crystal & space group & method & remark & E_surf [J/m^2] \\
\hline
(010) LaPr₂AlN₄ surface & #46 & r2SCAN+rVV10 & - & 1.1 \\
(001) Zn₂InNbN₄ surface & #121 & r2SCAN+rVV10 & may be polar & 3.0 \\